Calculations on AuCuAl (Ama2) with DFT-HSE06 (remark: doubtful) yield a density of states within about 0.4 eV of the Fermi level of 0.212 states/eV per atom.

Calculations on a sheet of UB2O6 (C2/c) (2 layers) with HSE12s yield a calculated band gap of 5.51 eV.

With DFT-r2SCAN, we obtain for Ga substituting for Zn in ScAuZnIn (F-43m) (1 in 8) a density of states within about 0.4 eV of the Fermi level of 0.340 states/eV per atom.

Calculations on the point defect Ge_i^{×} in Ge2Si5 (I-4m2) (in the germanium-rich limit, using a cell of 70 atoms) with DFT-HSE06 (remark: doubtful: it includes the strain energy of another functional's geometry) yield a formation energy of 4.77 eV.

With PET-OMat-S (machine-learned potential), we obtain for Pd8AuIn2 (Immm) a bulk modulus of 116 GPa.

Calculations on S substituting for Se (site 2 of 4) in Mo3VSe8 (Pmm2) (6.25% S) with r2SCAN+D3(BJ) yield a lattice constant a of 3.296 Å, a lattice constant b of 12.78 Å, a lattice constant c of 5.718 Å, a mean distance from the doped site to its 3 nearest neighbours of 2.378 Å and a change in volume per atom of -0.878 %.

Calculations on Ga substituting for W (next to 6 Se) in NbW3S2Se6 (Imm2) (1 in 6) with SG4 (remark: doubtful: it includes the strain energy of another functional's geometry) yield a substitution energy of 3.78 eV.

Calculations on Pt4Bi3SbAs4 (R3) with TPSS yield a density of states within about 0.4 eV of the Fermi level of 0.232 states/eV per atom.

Calculations on the (10-10) surface of Zr3CuAl3Si2 (P-62m) (5.8 Å film) with optB88-vdW yield a density of states within about 0.2 eV of the Fermi level of 0.692 states/eV per atom.

With DFT-r2SCAN, we obtain for a neutral Sr vacancy in SrAgAl6 (P4/mmm) (32-atom cell, from the pure elements) a formation energy of 2.97 eV.

With DFT (LDA), we obtain for the point defect Rh_Ge in Ge2N2O (Cm) (1 out of 12) a net spin moment of the cell of 1 μB and a largest spin moment on one atom of 0.516 μB.

With DFT-HSE06, we obtain for the point defect Te_Se (next to 4 Mg) in Mg4PbSe5 (Imm2) (5% Te-doped) a calculated widest gap near the Fermi level of 2.211 eV and a calculated gap between filled and empty levels of 2.211 eV.

Calculations on SnGeSSe (Pmmn) with SG4 (remark: doubtful: it includes the strain energy of another functional's geometry) yield a formation energy of -0.34 eV per atom.

With DFT-r2SCAN, we obtain for VNbO4 (Pbcn) a net magnetic moment of 0.33 μB per atom.

Calculations on Ti5Mn4Cu (P4/mmm) with DFT-PBEsol yield a volume of 13.0 Å³ per atom.

With DFT-HSE06, we obtain for Pd5Au2Cu (I4/mmm) a density of states within about 0.4 eV of the Fermi level of 0.558 states/eV per atom.

Calculations on Mg3HgTe2Se2 (Cmm2) with DFT-r2SCAN yield an elastic Debye temperature of 191.7 K.

With rev-vdW-DF2, we obtain for the point defect Hg_Al (11-fold site) in δ-Al3Ni2 (1 out of 18) (remark: doubtful: it includes the strain energy of another functional's geometry) a substitution energy of 1.68 eV.

Calculations on ScAgAl (P-62c) with DFT-HSE06 yield a density of states within about 0.4 eV of the Fermi level of 0.300 states/eV per atom.

With vdW-DF-cx, we obtain for the (11-20) surface of Zr2ZnN (R-3m) (9.8 Å film) a density of states within about 0.2 eV of the Fermi level of 0.576 states/eV per atom.

Calculations on Ni7Li5 (Pmm2) with MACE-MPA-0 (machine-learned potential) yield a bulk modulus of 72 GPa.

Calculations on the (0001) surface of SnGe (P63/mmc) (21.2 Å film, hydrogen-capped) with r2SCAN+D3(BJ) yield an ionization potential of 4.47 eV.

With PET-OMat-S+D3(BJ) (machine-learned potential), we obtain for a sheet of Hf3TiS6Se2 (Cm) (1 layer) a cleavage energy of 0.41 J/m².

Calculations on the point defect Vac_Ti^{×} (site 1 of 4) in Ti7CN6 (C2/m) (simulation box of 42 atoms) with DFT-PBEsol yield a density of states within about 0.4 eV of the Fermi level of 0.342 states/eV per atom.